Calculated properties

rev-vdW-DF2 gives an adlayer of RuCp on Ru(10-11) (1.59 nm² cell) a work function Φ at 4.4 nm⁻² of 4.11 eV and a Bader net charge per adsorbed species (mean) at 4.4/nm² of -0.04 e.
rev-vdW-DF2 predicts that OH(ads) on Mo(111) (1.2 nm² cell) has a work function Φ at 0.8 nm⁻² of 4.12 eV, a Bader net charge per adsorbed species (mean) at 0.8/nm² of -0.63 e, a work function Φ at 3.3 nm⁻² of 3.95 eV, a Bader net charge per adsorbed species (mean) at 3.3/nm² of -0.60 e, a work function Φ at 5.8 nm⁻² of 3.45 eV and a Bader net charge per adsorbed species (mean) at 5.8/nm² of -0.62 e.
r²SCAN predicts that a free-standing 3.11 nm thick (111) film of Ir (Fm-3m) (14 atomic layers) (remark: this method missed its lab check on elements' work functions) has an electron work function of 5.54 eV.
rev-vdW-DF2 gives Si adlayer on the mixed Co/Si-terminated CoSi₂(110) surface (1.21 nm² cell) a work function Φ at 0.8 nm⁻² of 5.11 eV, a Bader net charge per adsorbed species (mean) at 0.8/nm² of 0.28 e, a work function Φ at 12.4 nm⁻² of 4.61 eV, a Bader net charge per adsorbed species (mean) at 12.4/nm² of 0.05 e, a work function Φ at 14.8 nm⁻² of 4.40 eV and a Bader net charge per adsorbed species (mean) at 14.8/nm² of 0.04 e.
RPBE on rescaled r2SCAN geometries predicts that a free-standing 1.7 nm thick (001) film of TiSi2 (Fddd) (with a the shortest axis and c the longest, 8 atomic layers, with 5.1 N atoms/nm² adsorbed in an ordered layer on the top face) (remark: this method missed its lab check on elements' work functions) has a work function Φ averaged over both faces of 3.90 eV.
rev-vdW-DF2 predicts that Cl adlayer on the mixed Al/Co-terminated CoAl(110) surface (0.91 nm² cell) (remark: the surface itself rearranges) has a work function Φ at 11.0 nm⁻² of 5.27 eV and a Bader net charge per adsorbed species (mean) at 11.0/nm² of -0.70 e.
PBEsol on rescaled r2SCAN geometries predicts that a free-standing 2.96 nm thick (110) film of Al (Fm-3m) (21 atomic layers) (remark: this method missed its lab check on elements' work functions) has an electron work function of 4.09 eV.
rev-vdW-DF2//r2SCAN+rVV10 gives Cu(111) + 9.1 F/nm² (adsorbed on the bare surface) (0.66 nm² cell) (remark: r2SCAN+rVV10 missed its lab check on level shifts) an E_vac − EF of 6.90 eV and a Φ(modified) − Φ(unmodified) of 1.84 eV.
RPBE on rescaled r2SCAN geometries predicts that a free-standing 1.35 nm thick (110) film of Rh (Fm-3m) (10 atomic layers) (remark: this method missed its lab check on elements' work functions) has an electron work function of 4.52 eV.
rev-vdW-DF2 predicts that an adlayer of CH3 on Pt(111) (1.29 nm² cell) has a work function Φ at 10.1 nm⁻² of 4.68 eV, a Bader net charge per adsorbed species (mean) at 10.1/nm² of -0.06 e, a work function Φ at 10.9 nm⁻² of 4.65 eV and a Bader net charge per adsorbed species (mean) at 10.9/nm² of -0.06 e.
PBEsol on rescaled r2SCAN geometries gives an isolated [111] nanowire with a diameter of 0.6 nm, made of Mo₃Al (Pm-3n) (16 atoms per repeat, as Al4Mo12) (remark: this method missed its lab check on elements' work functions) an electron work function of 3.89 eV.
r2SCAN+rVV10 gives a pseudomorphic Mo film on the bare W-terminated WC(0001) surface (3 monolayers) a work function, φ of 4.44 eV, a shortest distance between the first layer and substrate W atoms of 2.68 Å, a first-layer Bader charge per atom of 0.02 e, an absolute Hirshfeld spin moment per atom of the top layer of 0.00 Bohr magnetons and a d-band center (εd) of the topmost layer relative to EF of -0.14 eV.
RPBE on rescaled r2SCAN geometries predicts that an isolated [010] nanowire with a diameter of 0.56 nm, made of TiSi (titanium monosilicide) (Pnma) (6 atoms per repeat, as Ti3Si3) (remark: this method missed its lab check on elements' work functions) has an electron work function of 3.83 eV.
rev-vdW-DF2 gives an atomic hydrogen overlayer on the Mo/Si-terminated tetragonal MoSi₂(110) surface (1.25 nm² cell) a work function Φ at 22.4 nm⁻² of 4.82 eV, a Bader net charge per adsorbed species (mean) at 22.4/nm² of -0.44 e, a work function Φ at 24.0 nm⁻² of 4.54 eV and a Bader net charge per adsorbed species (mean) at 24.0/nm² of -0.42 e.
rev-vdW-DF2 gives SiH₃ adlayer on the Ni/Si-terminated NiSi(111) surface (1.16 nm² cell) a work function Φ at 6.9 nm⁻² of 4.55 eV, a Bader net charge per adsorbed species (mean) at 6.9/nm² of 0.00 e, a work function Φ at 7.8 nm⁻² of 4.84 eV, a Bader net charge per adsorbed species (mean) at 7.8/nm² of -0.02 e, a work function Φ at 8.6 nm⁻² of 4.62 eV and a Bader net charge per adsorbed species (mean) at 8.6/nm² of 0.00 e.
r2SCAN+rVV10 predicts that pseudomorphic Ru on monolayer h-BN (2 monolayers) has a work function, φ of 5.28 eV, a shortest distance between the first layer and substrate N atoms of 3.27 Å, a first-layer Bader charge per atom of 0.00 e, an absolute Hirshfeld spin moment per atom of the top layer of 0.00 Bohr magnetons and a d-band center (εd) of the topmost layer relative to EF of -1.99 eV.
rev-vdW-DF2 predicts that NH adlayer on the Hf/N-terminated HfN(100) surface (1.03 nm² cell) (remark: the surface itself rearranges; the program warned about an electronic state) has a work function Φ at 3.9 nm⁻² of 3.78 eV and a Bader net charge per adsorbed species (mean) at 3.9/nm² of -1.08 e.
PBEsol on rescaled r2SCAN geometries predicts that an isolated [100] nanowire with a diameter of 1.65 nm, made of WSi₂ (tungsten silicide) (I4/mmm) (51 atoms per repeat, as W17Si34) (remark: this method missed its lab check on elements' work functions) has an electron work function of 4.62 eV.
rev-vdW-DF2 gives an adlayer of Cp on W(110) (1.78 nm² cell) (remark: a forced packing, past saturation) a work function Φ at 4.5 nm⁻² of 3.84 eV and a Bader net charge per adsorbed species (mean) at 4.5/nm² of -1.00 e.
rev-vdW-DF2 predicts that CN adlayer on the Co/Si-terminated CoSi(100) surface (1.17 nm² cell) (remark: the surface itself rearranges) has a work function Φ at 8.5 nm⁻² of 7.07 eV and a Bader net charge per adsorbed species (mean) at 8.5/nm² of -0.88 e.
r²SCAN predicts that an unsupported 1.78-nm-thick nanosheet with (10-10) faces, made of TaN (tantalum(III) nitride) (P-6m2) (14 atomic layers, unlike faces with the top one Ta-terminated) (remark: this method missed its lab check on elements' work functions) has a work function Φ averaged over both faces of 5.50 eV.
rev-vdW-DF2 predicts that an adlayer of C2H5 on Co(0001) (0.85 nm² cell) has a work function Φ at 9.4 nm⁻² of 3.29 eV and a Bader net charge per adsorbed species (mean) at 9.4/nm² of -0.38 e.
rev-vdW-DF2 predicts that the Cp-covered NiSi₂(111) surface terminated by Si (1.15 nm² cell) has a work function Φ at 3.5 nm⁻² of 4.23 eV, a Bader net charge per adsorbed species (mean) at 3.5/nm² of -1.07 e, a work function Φ at 4.3 nm⁻² of 4.15 eV, a Bader net charge per adsorbed species (mean) at 4.3/nm² of -0.73 e, a work function Φ at 5.2 nm⁻² of 4.29 eV and a Bader net charge per adsorbed species (mean) at 5.2/nm² of -0.59 e.
PBEsol on rescaled r2SCAN geometries gives an unsupported 0.7-nm-thick nanosheet with (110) faces, made of Ta (elemental tantalum) (Im-3m) (3 atomic layers, with 6.5 O atoms/nm² adsorbed in an ordered layer on the top face) (remark: this method missed its lab check on elements' work functions) a work function Φ averaged over both faces of 4.84 eV.